Computed values

formula & space group & case & functional & mean interatomic distance between nickel and its 12 nearest neighbouring atoms [Å] \\
\hline
Mo$_4$NiPtAg$_2$ & #25 & 2/2 SL & PBE & 2.767 \\